Simulation summary

DFT-LDA predicts that ordered Sc0.125Al0.875N (Cm, #8) has a m_e* of 0.34 m₀.
DFT (PBE) gives Ti2NbVSi8 (C222) (+2.25% shear strain between [010] and [100]) a D(E) averaged from about 0.4 eV below to about 0.4 eV above E_F of 0.315 states/eV per atom.